{"compound": "methylated amorphous SiO2 with 2.8 Si-CH3/nm² and 1.4 OH/nm² (model of SiOCH)", "system": "reaction OH* + toluidine → C7H8N* + H2O (toluidine = p-toluidine), supercell area 1.45 nm², p_gas = 10 Pa", "method": "transition-state theory on HSE06-D3(BJ)//r2SCAN+rVV10", "remark": "r2SCAN+rVV10 missed its lab check on sticking probabilities; one patch of a glass that a learned potential made; the slab may have a lower form", "lg(r_net / s⁻¹) per site, competing pathways excluded, T = 150 °C": -12.1, "lg(r_net / s⁻¹) per site, competing pathways excluded, T = 250 °C": -10.2, "lg(r_net / s⁻¹) per site, competing pathways excluded, T = 350 °C": -8.9, "lg(r_net / s⁻¹) per site, competing pathways excluded, T = 450 °C": -8.0}